First-principles data

When monoclinic CuF₄Pd [C2/m] is calculated with r2SCAN (remark: the magnetic order is undecided), the maximum local magnetic moment is 1.37 Bohr magnetons, the volume magnetization μ_0M is 0.15 T and the lowest energy among non-FM spin configurations, referenced to FM is -60 meV per magnetic atom.